First-principles data

Crystal, Functional, Remark, E_act vs. separately adsorbed reactants [eV]
reaction SiN(CH3)2* + H* → HN(CH3)2* + Si* on Ru/Si-terminated CsCl-type RuSi(110), rev-vdW-DF2, "this method missed its lab check; the saddle is only one stage's, and another may be higher; DFT didn't follow the whole path", 1.70
the reaction CH2CHC(O)CHCCHC* + O* → CHCHC(O)CHCCHC* + OH* on Ni(111), optB88-vdW//rev-vdW-DF2, the same calculation in rev-vdW-DF2 missed its lab check, 1.59